Cl8 Cr1 K1 Sn2 (space group P$\bar{1}$) | HSE | largest sphere-integrated Cr moment magnitude 2.75 Bohr magnetons
Mn1 O4 Rb1 V1 (space group P6$_{3}$) | HSE | largest sphere-integrated Mn moment magnitude 4.01 Bohr magnetons